DFT results

- zinc blende InP, substitutional Mg on the In site neighboring substitutional Be on the In site, charge 0, atom: Mg with 3 P at 2.45 to 2.48 Å, part of the defect: PBEsol ΔSCF on r2SCAN geometries (remark: such values missed their lab check, which had only other elements; one k-point can split like atoms by about 0.3 eV; the frozen core may make Mg's shifts 10 to 20% too large) Mg 2p BE shift referenced to the magnesium-on-indium defect with charge -1 0.92 eV
- 4H-SiC, substitutional Mg on the Si site neighboring substitutional F on the C site, 4H polytype, charge +1, on the Si site with 4 C at 1.88 to 1.89 Å and the C site with 4 Si at 1.88 to 1.90 Å, atom: Mg with 3 C at 2.05 to 2.07 Å and 1 F at 2.06 Å, part of the defect: HSE06 ΔSCF on r2SCAN geometries (remark: such values missed their lab check, which had only other elements; the frozen core may make Mg's shifts 10 to 20% too large) Mg 2p BE shift referenced to the magnesium-on-silicon defect with charge -2 2.21 eV
- HfZrO4 (space group Pc), substitutional Si on the Hf site neighboring substitutional Mg on the Hf site, polar orthorhombic phase, Hf and Zr in alternate (001) planes, charge -2, atom: Mg with 7 O at 2.03 to 2.46 Å, part of the defect: r2SCAN ΔSCF (remark: such values missed their lab check, which had only other elements; the frozen core may make Mg's shifts 10 to 20% too large) Mg 2p BE shift referenced to the magnesium-on-hafnium defect with charge -2 0.18 eV, initial-state contribution to the Mg 2p core-level shift relative to substitutional Mg on the Hf site in charge state -2 0.18 eV, final-state contribution to the Mg 2p core-level shift relative to Mg on the Hf site in charge state -2 0.00 eV
- MgO (space group Fm-3m), O monovacancy neighboring substitutional Na on the Mg site, charge +1, atom: Mg with 5 O at 1.96 to 2.07 Å, 2.3 Å from the defect: HSE06 ΔSCF on r2SCAN geometries (remark: such values missed their lab check, which had only other elements; the frozen core may make Mg's shifts 10 to 20% too large) Mg 2p binding energy shift with respect to the pristine bulk 0.77 eV